Formula	Case	Method	Remark	Result
a free-standing (101) film of 6 cation layers cut from tetragonal (P42/nmc) Hf0.5Zr0.5O2	indexed on a 3.6 × 3.6 × 5.2 Å cell, Hf and Zr in alternate planes, 1×2 cell, bare, doped with 1 Si for Hf per 90 Å² cell, dopants in the second cation layer at the face with the lower vacuum level before doping	r2SCAN+rVV10	not checked against measurements	mean effective coordination number of Si 4.0; mean bond length of Si 1.675 Å; mean Bader charge of Si 3.21 e; mean change in the bond vectors far from the dopants 0.04 Å
N at the O site near the SiO₂-on-Al₀.₂₅Ga₀.₇₅N polar-face interfaces	2.5 Å into the amorphous SiO2 from interface 2, the N face, (000-1), of Al0.25Ga0.75N against SiO2, at a site bonded to 2 Si, Fermi level at the VBM of Al0.25Ga0.75N, against N2 molecules and O2 molecules	HISS	one site in one model; not checked against measurements	formation energy (charge +1) 3.45 eV; formation energy (charge 0) 5.13 eV; formation energy (charge -1) 7.98 eV
indium gallium oxide (amorphous, 3 In per 1 Ga)	O atom (bonded to 2 In and 1 Ga; to 3 In and 1 Ga without the defect; 2.52 Å from the defect) at an O vacancy with one H 3.7 Å away (charge -1; as H on metal; the missing O was bonded to 2 In and 1 Ga; the metals nearest to the vacant site are In at 2.0 Å, In at 2.0 Å, In at 3.4 Å, In at 3.4 Å and In at 3.5 Å)	r²SCAN	not checked against measurements; a learned potential made the glass; metals trap two of the electrons, and in HSE06 such forms are almost never as stable as charge +1; without the cell's charged background, about 0.2 eV higher per unit of positive charge; with the core hole its sign may differ	initial-state O 1s binding-energy shift (relative to its element's mean in the defect-free film) -0.24 eV; initial-state O 1s binding-energy shift (relative to the same atom without the defect) -0.36 eV
vacuum-separated ZrO₂ (100) slab containing 6 cation planes and constructed from the non-centrosymmetric orthorhombic structure (space group Pca2_1)	polar axis c, 1×2 cell, bare, doped with 1 Al for Zr and 1 F for O per 51 Å² cell, dopants in the second cation layer	r2SCAN+rVV10	not checked against measurements	shortest distance from Al to F 1.86 Å; mean change in the bond vectors far from the dopants 0.01 Å
zircon-type O₄SiZr	C interstitial defect (Cᵢ), with the pure elements as reservoirs	HSE	a lower state may be missing; not checked against measurements	formation energy with Fermi level at valence band top (charge -2) 15.28 eV
supported Pd_3 cluster on bare InP(110)	lowest form found, including any reaction with the surface	rev-vdW-DF2	the same calculation in r2SCAN+rVV10 missed its lab check; an atom lies within the surface; includes the cost of raising sunken adatoms to the surface; it reacts with the surface, and a lower structure may well be missing	binding energy per atom against isolated adatoms (positive if bound) 0.45 eV
α-cristobalite SiO2(101) with 4.9 single silanols per nm²	band of the Hf-N stretch of N bonded to two C, Hf and Zn (mixed with the skeletal bend at N bonded to two C, Hf and Zn; skeletal bend at Zn bonded to N and three O; one mode per cell) at the reacting site after the step Zn-O-H* + Hf(NMe2)4 → Zn-O-Hf(NMe2)3* + HNMe2 (earlier: ZnMe2 binds at O-H and loses Me as CH4, then H2O replaces the grafted group's Me with OH, releasing CH4), 1.6 nm² cell	r2SCAN+rVV10	the product may have lower forms	mean length of the stretching bonds 2.171 Å; Cartesian force constant between the bond's two atoms (along the bond) 9.8 eV/Å²; share of the named motion in the band 27 %
acid-mediated (H₃O⁺) hydrolytic scission of the Si–O bond in aqueous SiF₃-OSn(OH)₃ (a molecular model of tin silicate)	3 further explicit waters, etchant at 1 mol/L, associative path	r2SCAN-D4/SMD//B3LYP-D4	this method missed its lab check; a structure keeps a stray imaginary mode; the metal has fewer neighbors than in many solids, so may react far more easily than its film; the metal may hold too few waters; forms with a further bridge, which can be much lower, were left out	Gibbs energy barrier at 25 °C (largest rise from the reactants or any minimum reached first) 33.3 kJ/mol; log10 of the Eyring rate per bond in s⁻¹ (25 °C, 1 mol/L of etchant) 7.0
solid-phase V(C₅H₅)₂F	molecular crystal, space group P2/c, 4 formula units per primitive cell	PBE0-D4//rev-vdW-DF2	the same calculation in rev-vdW-DF2 missed its lab check on differences between like compounds	static sublimation energy (no vibrations) 98.5 kJ/mol; sublimation enthalpy at 298 K 92.1 kJ/mol; D4 dispersion part of the static sublimation energy 76.2 kJ/mol
amorphous In-Ga-Zn-O (In:Ga:Zn = 2:3:1)	Ga atom (bonded to 5 O; 3.27 Å from the defect) at interstitial H (charge -1; as H on metal; nearest metals Ga at 1.9 Å, In at 1.9 Å, Ga at 3.0 Å, Ga at 3.2 Å and Ga at 3.3 Å)	r²SCAN	not checked against measurements; a learned potential made the glass; usually not the lowest form at this charge; without the cell's charged background, about 0.2 eV higher per unit of positive charge; with the core hole its sign may differ	initial-state Ga 1s binding-energy shift (relative to its element's mean in the defect-free film) -0.08 eV; initial-state Ga 1s binding-energy shift (relative to the same atom without the defect) 0.00 eV
Si–H bond of SiH₂(CH₃)–H, a cluster model of hydrogen-rich SiC or SiCO, cleaved by HF₂⁻ in water	3 further explicit waters, etchant at 1 mol/L, associative path	ωB97M-V/SMD//B3LYP-D4	this method missed its lab check; in ωB97M-V/SMD it lies below a neighboring minimum, so is no barrier from that side	Gibbs energy of the second transition state relative to the separated reactants (Si-H breaks and H transfer, 25 °C) 73.1 kJ/mol
alpha-Ge	substitutional Pd (Pd_Ge), net spin 1 μB at charge +1 and 0 μB at charge 0	HSE06 + one-dimensional multiphonon theory	the spin is unsure; such values missed their lab check badly, and real capture can be far faster	direct multiphonon capture cross-section at 300 K (hole capture at charge 0) 2.1e-14 cm²; direct multiphonon capture cross-section at 150 K (hole capture at charge 0) 2.6e-14 cm²; direct multiphonon capture cross-section at 450 K (hole capture at charge 0) 1.7e-14 cm²; direct multiphonon capture coefficient at 300 K (hole capture at charge 0) 4e-07 cm³/s; activation energy of the capture cross-section near 300 K (hole capture at charge 0) -0.01 eV
indium gallium oxide (amorphous, 1 In per 2 Ga)	O atom (neighbours Ga at 1.84 Å (which has 4 O), Ga at 1.90 Å (4 O), In at 2.11 Å (5 O); 2.45 Å from the defect) at an O vacancy (charge +2; the missing O was bonded to 2 In and 2 Ga; nearest metals Ga at 2.3 Å, In at 2.4 Å, Ga at 2.4 Å, In at 2.4 Å and Ga at 3.3 Å)	r²SCAN	such values missed their lab check; a learned potential made the glass	quadrupole coupling C_Q of ¹⁷O 5.25 MHz; field-gradient asymmetry η 0.76
Rh_3 on F-terminated TiN(111), F filling every site of the next N layer	lowest form found, including any reaction with the surface	r2SCAN+rVV10	this method missed its lab check; it reacts with the surface, and a lower structure may well be missing; an idealized termination	binding energy per atom against isolated adatoms (positive if bound) 0.99 eV
single germanium adatom supported on monolayer PtSe₂ in the 1T phase	-	HSE06+D3(BJ)//r2SCAN+rVV10	not checked against measurements	adsorption energy from the free atom (negative if bound) -2.503 eV
splitting of (CH₃)₂NNH₂* into N(CH₃)₂* and NH₂* on the (111) face of rhodium with preadsorbed fluorine at 9.9 × 10¹⁴ cm⁻²	1.01 nm² cell	optB88-vdW//rev-vdW-DF2	the same calculation in rev-vdW-DF2 missed its lab check on clean surfaces' barriers; the barrier may be too high, as the path starts above the reactants' lowest state	activation barrier from the adsorbed reactant 1.32 eV; energy of the transition state less that on the clean surface, both relative to the gas -0.49 eV